Computed values

| Crystal | System | Theory | Remark | Activation energy from the adsorbed reactant [eV] | Reverse activation barrier from the separately adsorbed products [eV] |
|---|---|---|---|---|---|
| COOH* dissociation to CO2* + H* on CO/Rh(211) with 5.6 CO species/nm² | supercell area of 1.07 nm² | optB88-vdW//rev-vdW-DF2 | the same calculation in rev-vdW-DF2 missed its lab check on clean surfaces' barriers; the barrier may be too high, as the path starts above the reactants' lowest state | 1.03 | 0.98 |